Computed values

## La$_6$AgAuO$_{12}$ (C2/m, monoclinic), -1.5% equibiaxial strain in (001)
GGA-PBEsol results
volume per atom: 14.9 Å³/atom